Simulation summary

Calculations on the (010) face of monoclinic Cs2SnHg2Te4 (cesium tin mercury telluride) (C2/m, no. 12) (9.4 Å film) with HSE06 hybrid DFT yield an E_vac − E_VBM of 4.15 eV. Calculations on the (11-20) face of trigonal CdGeTeO6 (P312, no. 149) (5.1 Å film) with HISS yield an E_vac − E_VBM of 9.48 eV. With HSE06 hybrid DFT, we obtain for the (001) surface of Ra2GeO4 (I4/mmm) (13.3 Å film) an E_vac − E_VBM of 3.56 eV. With DFT-LDA, we obtain for the (11-20) surface of CaHSBr (P63mc) (6.5 Å film) an E_vac − E_VBM of 6.11 eV. Calculations on the (100) face of tetragonal Ra2TeF2 (I4/mmm, no. 139) (8.9 Å film) with HSEsol yield an E_vac − E_VBM of 2.75 eV. Calculations on a sheet of Pt2S3Se with HISS yield an E_vac − E_VBM of 7.11 eV. Calculations on the (001) face of orthorhombic CsAgCl2 (cesium silver chloride) (Cmcm, no. 63) (5.5 Å film) with DFT-LDA yield an E_vac − E_VBM of 5.74 eV. Calculations on the (11-20) face of trigonal ScTlGeBr6 (P312, no. 149) (14.0 Å film) with TM yield an E_vac − E_VBM of 6.47 eV.